crystal & symmetry & system & functional & remark & result \\
\hline
In$_{2}$S$_{3}$(010) & No. 70 & 5.4 Å thick film & r2SCAN & - & mean distance to the nearest neighbour 2.440 Å; distance between the film's outermost nuclei 4.643 Å; shortest distance between two atoms 2.397 Å \\
Ti$_{2}$Sn$_{3}$S$_{6}$Se$_{4}$ & No. 12 & 2D form, 2 ML & rVV10 & - & mean distance to the nearest neighbour 2.535 Å; height between the outermost atoms 9.319 Å; mean spacing of the layers 6.041 Å \\
Y$_{3}$Ni$_{2}$Si$_{2}$(100) & No. 71 & 6.0 Å thick film & r2SCAN & - & mean distance to the nearest neighbour 2.521 Å; distance between the film's outermost nuclei 3.976 Å; shortest distance between two atoms 2.232 Å \\
Pd6Au3In2Sb & Immm & (001) surface, 19.3 Å film & r2SCAN & - & mean distance to the nearest neighbour 2.745 Å; distance between the film's outermost nuclei 17.66 Å; shortest distance between two atoms 2.655 Å \\
AgInSe2 & - & (11-20) film, about 9 Å thick (on the ordered crystal's own axes), with Te for the outermost Se & PBEsol & - & mean distance to the nearest neighbour 2.585 Å; height between the outermost atoms 7.988 Å; distance from a replaced site to the nearest atom of the rest of the film 2.654 Å \\
YTi2Rh2 & I4/mmm & (100) surface, 4.2 Å film & r2SCAN & - & mean distance to the nearest neighbour 2.431 Å; distance between the film's outermost nuclei 2.149 Å; shortest distance between two atoms 2.305 Å \\
AlTiSiN(11$\bar{2}$0) & No. 186 & 7.1 Å thick film & r2SCAN & doubtful: the cells may differ in a second way, such as a distortion that only some of them made, so their differences needn't come from the stated change & mean distance to the nearest neighbour 2.053 Å; shortest distance between two atoms 1.733 Å \\
Ti$_{2}$NbIn(110) & No. 225 & 9.2 Å thick film & r2SCAN & - & mean distance to the nearest neighbour 2.749 Å; distance between the film's outermost nuclei 7.231 Å; shortest distance between two atoms 2.704 Å \\